Simulation summary

We ran PET-OMat-S (machine-learned potential) on CdLa3Mg2 [#38] and found that its VRH shear modulus G is 13.54 GPa, its Hill Young's modulus EH is 35.48 GPa, its highest phonon frequency at q = 0 for the cell used in the calculation is 201.9 cm^-1, its Poisson's ratio (Voigt–Reuss–Hill average) is 0.310, its polycrystalline longitudinal elastic wave velocity vl is 3.019 km/s and its polycrystalline transverse sound velocity is 1.583 km/s.
When Ga4Ir3RuY2 [#115] is calculated with DFT (LDA), the electronic density of states near the Fermi level (within about 0.4 eV) is 0.509 states/eV per atom.
We ran HSEsol on AlCZr2(11-20) [#166] (6.6 Å thick film) and found that its work function is 3.08 eV.
We ran DFT (r2SCAN) on AgCd2S4Tl [#121] and found that its bulk modulus B is 58 GPa.
We ran hybrid DFT (HSE06) on Mn2Ti7(0 0 1) [#12] (17.9 Å thick film) and found that its calculated energy band gap is 0.00 eV.
When the point defect Y(Ti) (10-fold site) in NiPtSi2Ti2 [#160] (1 out of 8) is calculated with r2SCAN+SOC (remark: doubtful: it includes the strain energy of another functional's geometry), the substitution energy is 0.88 eV.
When Al3CoSc3Sn2(10-10) [#189] (12.0 Å thick film) is calculated with hybrid DFT (HSE06), the work function is 3.83 eV.
We ran rev-vdW-DF2 on Sn4Te5 [#164] and found that its E_form is -0.26 eV/atom.
We ran DFT (r2SCAN) on BaCoFeP2(1 0 0) [#119] (3.7 Å thick film) and found that its magnetic moment per atom is 0.81 μ_B/atom.
When HgS3Zn2(11-20) [#156] (7.8 Å thick film) is calculated with DFT (PBEsol), the electron affinity χ is 4.28 eV.
We ran r2SCAN+rVV10 on the point defect Au(Ge) in ilmenite-type GeO3Zn [#148] (1 out of 8) and found that its substitution energy is 6.76 eV.
We ran rev-vdW-DF2 on ordered Al3Te2.5Se1.5 [#6] and found that its electronic density of states near the Fermi level (within about 0.4 eV) is 0.197 states/eV per atom and its Al3Se4–Al3Te4 mixing energy (R-3m endmembers as reference) is 28.79 meV atom⁻¹.